Computed values

According to LDA, wurtzite Al0.75Sc0.25N with Mg on 2.08% of the cation sites and Zr on 2.08% of the cation sites (stress-free, one quasi-random Al34Sc12ZrMgN48 cell, single domain) (remark: not checked against measurements) has an e33 piezoelectric coefficient of 2.52 C/m2, an e31 piezoelectric coefficient of -0.78 C/m2, an e15 piezoelectric coefficient of -0.30 C/m2 and an e31,f of -2.33 C/m2.
At the HSE06 level, Fe on Al's site in wurtzite AlN (P63mc) (remark: this method missed its lab check on levels) shows a zero-phonon line (ZPL) for hole capture at q = -1 of 3.34 eV, a lattice relaxation energy for hole capture by the -1 charge state of 0.68 eV, a mean energy of the phonons coupled to hole capture by a centre of charge -1 of 87 meV, a lower bound on the Huang–Rhys factor S for hole capture in charge state -1 of 7.9, a crossing-point barrier for nonradiative multiphonon hole capture by the center in charge state -1 of 2.58 eV and an emission peak energy for radiative hole capture in charge state -1 of 2.66 eV.
At the LDA on rescaled PBEsol geometries level, the [001] step on the (110) surface of nickel monoaluminide (Pm-3m) (unreconstructed, monatomic height) (remark: not checked against measurements; fitted to a few narrow terraces) shows a step interaction parameter A (E_int/L = A/w² for step length L and terrace width w) of 716 meV Å.
At the rev-vdW-DF2 level, the band of the C-H stretch of CH bonded to two C and Ru (the higher in wavenumber of 2 such; 3 modes per cell) at the reacting site after the step aniline → NHPh* + H* (aniline dissociates at a bond to H) on adsorbate-free Ru(0001) (1.0 nm² per periodic cell) (remark: the product may have lower forms) shows an average bond length for the stretching mode of 1.095 Å.
At the ωB97M-V//ωB97X-D3(BJ) level, electron-attachment-induced OH loss from gas-phase WCl(OH) giving WCl⁻ (remark: not checked against measurements; a ground state's spin is unsure) shows a thermochemical threshold at 0 K of 3.60 eV.
At the r2SCAN level, a C dopant on a Si site next to H in an interstitial position in low quartz (silicon(IV) oxide) (charge +1, C1 symmetry, atom: the defect's H, with 1 O as neighbours) shows an ω_E (stiffest axis, all other atoms clamped) of 3578 1/cm, a second-highest vibrational wavenumber from the single-atom partial Hessian (all other atoms frozen) of 967 1/cm and an Einstein-oscillator wavenumber ν̃_E for one atom vibrating along its axis of smallest force constant in an otherwise rigid lattice of 445 1/cm.
At the r2SCAN on r2SCAN+rVV10 geometries level, a freestanding ZrO2 membrane with (110) faces and 8 cation layers, derived from the cubic Fm-3m polymorph (double-sided H2O adsorption, 3 per side per 36 Å² cell) (remark: not checked against measurements) shows an E(parent bulk) − E(monoclinic P21/c bulk) of 167.6 meV per cation.
According to r2SCAN, N on O's site in amorphous InGaZnO4 of low density (5.24 g/cm³) (at an O site originally bonded to Ga at 1.86 Å, Ga at 1.90 Å, Zn at 2.03 Å, Zn at 2.27 Å, Fermi level at the conduction band minimum, against ½N2 and ½O2) (remark: a learned potential made the glass; not checked against measurements, and a related check on crystals missed; a single hole may be bound too weakly; one site in one model) has an energy required to form the defect in charge state 0 of 4.56 eV.
According to ωB97X-D3(BJ), an intermediate of the gas-phase ligand exchange WH2Cp2 + AlCl3 → WH2CpCl + AlCpCl2 (singlet, both breaking and forming bonds present) has a S − S(separated reactants) at 298 K and 1 bar of -177.3 J/(mol K) and a sum of Hirshfeld charges on the atoms of the first reactant of 0.27 e.
According to ωB97M-V//ωB97X-D3(BJ), the gas-phase dissociation NEt3 → NEt2 + C2H5 (parent molecule: triethylamine) (remark: not checked against measurements) has a bond dissociation energy (BDE) at 0 K of 3.13 eV.
According to r2SCAN, polar orthorhombic (Pca21) ZrO2 with Ti on 12.5% of the cation sites (stress-free, one quasi-random Zr28Ti4O64 cell, uniform polarization reversal with oxygen crossing the cation planes, through Pbcm) (remark: not checked against measurements) has a polarization switching barrier of 116.3 meV per formula unit, a ΔE between final and initial polarization states, E_final − E_initial, with dopants kept on their original sites of 0.2 meV per formula unit and a spontaneous polarization P_s (half the switched charge along c) of 76.7 μC/cm².
According to r2SCAN-D4//ωB97X-D3(BJ), the gas-phase dissociative ionization e⁻ + W(CO)5(PH3) → W(CO)5 + PH3⁺ + 2 e⁻ (remark: not checked against measurements) has a thermochemical threshold at 0 K of 11.33 eV.
At the r2SCAN level, a Ga atom (bonded to 5 O at 1.89 to 2.02 Å) in amorphous oxide with a metal composition of In:Ga:Zn = 1:1:2 (defect-free, melt-quenched sample 4) (remark: such values missed their lab check; a learned potential made the glass) shows a ⁷¹Ga quadrupolar coupling constant C_Q of -23.6 MHz and a η_Q of 0.80.
At the r2SCAN-D4//ωB97X-D3(BJ) level, the gas-phase dissociative ionization e⁻ + YCl2(NHMe) → YCl2⁺ + NHMe + 2 e⁻ (remark: not checked against measurements) shows a thermochemical threshold at 0 K of 10.36 eV.
At the ωB97M-V//r2SCAN+rVV10 level, the reaction Hf(CO)* + 4 F* → Hf vacancy + HfF4(CO)(g) at a top Hf atom (originally bonded to 5 F and 1 O) on amorphous HfO2 with 6.7 F per nm² (1.19 nm² cell) (remark: not checked against measurements; a state may be metastable; one patch of a glass that a learned potential made; the surface is metastable, as it has a lower form) shows an energy required for desorption of the etch product of 4.52 eV.
According to rev-vdW-DF2, SiH2 on δ-Ni2Si(100), Ni-terminated, in the b < a < c axis setting has a net charge of the adsorbed species by Bader analysis of 0.21 e, a work function change upon adsorption at one adsorbate per 1.05 nm² of 0.02 eV and a highest unscaled harmonic adsorbate frequency ω_max of 2086 1/cm.
At the r2SCAN + a Boltzmann size-effect model level, ScNi (Pm-3m) (single-crystalline, (110) top surface, I ∥ [001], specularity parameter p = 0 at all surfaces) (remark: not checked against measurements; its bulk resistivity comes from a calculation that missed its lab check) shows a ρ(295 K) of a square wire, w = h = 5 nm of 16.3 μΩ-cm, a ρ(295 K) of a square wire, w = h = 10 nm of 12.5 μΩ-cm and a ρ(295 K) of a square wire, w = h = 20 nm of 10.4 μΩ-cm.
At the r2SCAN level, Y,F-codoped monoclinic ZrO2 (P21/c) with Y on 3.12% of cation sites and F on 1.56% of anion sites (relaxed lattice parameters and positions (zero stress), one Zr31YO63F SQS, no configurational averaging) shows an ε_r^S (static, mean) of 19.9, a lowest principal low-frequency permittivity at constant strain, electronic plus ionic of 16.5, a middle principal static relative permittivity at fixed strain of 20.8 and a largest principal static ε_r at constant strain of 22.3.
At the r2SCAN level, an unsupported (100) film with a thickness of 0.63 nm, made of molybdenum (Im-3m) (4-layer slab) (remark: this method missed its lab check on elements' work functions; magnetic here, unlike the bulk, perhaps spuriously) shows a work function of 3.74 eV.
At the r2SCAN with semicore states level, an O atom (bonded to 4 In at 2.08 to 2.27 Å) in a-In-Zn-O (cation ratio In:Zn = 5:1) (defect-free, melt-quenched sample 1) (remark: such values missed their lab check; a learned potential made the glass) shows a nuclear quadrupole coupling constant C_Q of ¹⁷O of 2.71 MHz.
According to r2SCAN+rVV10, initially clean β-Si3N4(10-10) with 6.0 N/nm² replaced by F (3 F per N) (1.32 nm² slab cell) (remark: a rebuilt layer, which a real surface needn't reach) has a pre-modification mean Bader charge of surface Si that becomes bonded to 2 added F of 3.12 e and a mean Bader charge of surface Si bonded to 2 added F, after modification of 3.31 e.
At the PBEsol level, Ti-alloyed polar Pca2₁ ZrO2 with Ti on 12.5% of cation sites (film orientation (001), +2% biaxial strain, Zr28Ti4O64 simulation cell, one quasi-random structure) (remark: not checked against measurements) shows an a-axis lattice constant of 5.346 Å, a b-axis lattice constant of 5.107 Å and a lattice constant c of 5.003 Å.
At the r2SCAN on r2SCAN+rVV10 geometries level, a C atom (bonded to 3 H and C) of intact adsorbed Pt(MeCp)Me3 on Ir(111)-(2×2) with 0.25 ML of O in fcc sites (adsorbate coverage of 0.98 per nm²) shows a ground-state partial charge on C from Bader analysis of 0.08 e, a q_Bader(C) with the core hole (hole charge included) of -1.13 e and an increase in the adsorbate's Bader electron population with the core hole (an overestimate of the charge transfer) of 0.47.
At the a collision-limit estimate on ωB97M-V//PBE0-D3(BJ) level, the gas-phase reaction GeEt2 → GeEt + Et (remark: not checked against measurements) shows an upper limit of log10 k∞ (k∞ in s⁻¹) at 200 °C of -8.3, an upper limit of log10 k∞ (k∞ in s⁻¹) at 300 °C of -3.4 and an upper limit of log10 k∞ (k∞ in s⁻¹) at 400 °C of 0.1.